Formula & Case & Functional & Remark & Result \\
\hline
α-cristobalite SiO$_2$(101) slab with single (Q3) silanols at a coverage of 4.9 nm⁻² & surface O atom (bonded to 2 Si, and to Mg of the adsorbate; 1.7 Å below the adsorbate-free surface's top heavy atom) beside the adsorbed product of the step O-Mg(C5H5)* + H2O → O-Mg(OH)* + CpH (earlier: MgCp2 binds at O-H and loses Cp as CpH), coverage 0.61 per nm² & r2SCAN ΔSCF on r2SCAN+rVV10 geometries & its lab check passed, but had no case like this; the product may have lower forms & O 1s core-electron binding energy (CEBE) from the adsorbate-free substrate's vacuum level on a scale anchored to one measured line 538.80 eV; E$_B$(O 1s) − E$_B$(substrate O 1s) 0.82 eV; O 1s core-level shift excluding final-state screening, relative to the same line of the substrate 0.86 eV; O 1s final-state shift vs. the substrate line -0.04 eV \\
amorphous Al$_2$O$_3$ bearing 7.2 OH groups per square nanometer & surface O atom (bonded to 3 Al; accepting an H bond from O; 2.9 Å below the adsorbate-free surface's top heavy atom) beside intact adsorbed pyrrole, coverage 0.90 per nm² & HSE06 ΔSCF on r2SCAN+rVV10 geometries & one small patch, and a learned potential made the glass; the surface is metastable, as it has a lower form; a bond of the surface opens & O 1s core-electron binding energy (CEBE) from the adsorbate-free substrate's vacuum level on a scale anchored to one measured line 535.90 eV; E$_B$(O 1s) − E$_B$(substrate O 1s) -0.09 eV \\